formula & system & method & remark & result \\
\hline
bare Co(0001) slab & reaction Ru(tmm)(CO)3 → C7H5O3Ru* + H* (by C-H scission; Ru(tmm)(CO)3 = tricarbonyl(trimethylenemethane)ruthenium) at a full inhibitor layer of trimethoxy(propyl)silane (bound by Si(nPr)(OMe)3 → SiC6H15O3* + ½ H2; 1.4 per nm²), less one molecule per cell,, cell footprint 1.47 nm² & r²SCAN+rVV10 & other bonds change too & net Bader charge of the reacting Co atom at the TS 0.06 e; net Bader charge of the reacting C atom at the TS -0.41 e \\
CoSi$_2$(111) terminating in a Si-Co-Si sandwich layer, without adsorbates & reaction C5H14NSi* → CH3* + C4H11NSi* at a full inhibitor layer of (dimethylamino)trimethylsilane (bound by SiMe3(NMe2) → SiC5H14N* + H*; 2.7 per nm²), cell footprint 1.10 nm² & r²SCAN+rVV10 & - & net Bader charge of the reacting Co atom at the TS -0.48 e; net Bader charge of the reacting Si atom at the TS 2.71 e; net Bader charge of the reacting C atom at the TS -0.63 e \\
wurtzite CoO(0001) with 5.7 bridging OH per nm² (a model of cobalt's native oxide), carrying the product of O-H* + Mo(NtBu)2(NMe2)2 → O-Mo(NtBu)2(NMe2)* + HNMe2 & reaction Mo(NtBu)2(NMe2)* + H2 → MoH(NtBu)2* + HNMe2, 1.40 nm² cell & r²SCAN+rVV10 & the reference surface relaxed to a lower form & net Bader charge of the reacting Co atom at the TS 1.29 e; net Bader charge of the reacting Mo atom at the TS 2.27 e; net Bader charge of the reacting N atom at the TS -1.13 e \\